Calculated properties

With r²SCAN+rVV10 and r²SCAN, we obtain for BiScS3 in P21/m a strongest infrared line of 188 cm-1, a strongest infrared line's intensity of 913 km/mol, a total infrared intensity of 3781 km/mol and a highest polar longitudinal frequency of 380 cm-1.